We ran LDA on rhombohedral ScGa$_{3}$Se$_{2}$Te$_{4}$ in R3m and found that its DOS within ~0.2 eV of E$_{F}$ is 0.424 states/eV per atom.
When cubic Ru$_{2}$Si in Fm$\bar{3}$m (at 4 GPa) is calculated with r2SCAN, the DOS within ~0.2 eV of E$_{F}$ is 1.015 states/eV per atom and the average electron speed at the Fermi level is 5.243 10⁵ m/s.
We ran LDA on hexagonal NbCu in P6$_{3}$/mmc and found that its DOS within ~0.2 eV of E$_{F}$ is 0.609 states/eV per atom and its average electron speed at the Fermi level is 2.875 10⁵ m/s.
We ran PBEsol on TaSe4 in P4/mcc (remark: doubtful) and found that its DOS within ~0.2 eV of E$_{F}$ is 0.281 states/eV per atom.